With r²SCAN, we obtain for As2 C2 Ti1 V3 (space group P3m1, trigonal) a color coordinate L* of 78, an a* value of -1, a CIELAB yellow-blue coordinate b* of 12 and a chroma (C*ab) of 13.

With r²SCAN, we obtain for YNi4ZnGa2 (space group R-3m) a color coordinate L* of 81, an a* value of 0.00, a CIELAB yellow-blue coordinate b* of 7 and a chroma (C*ab) of 7.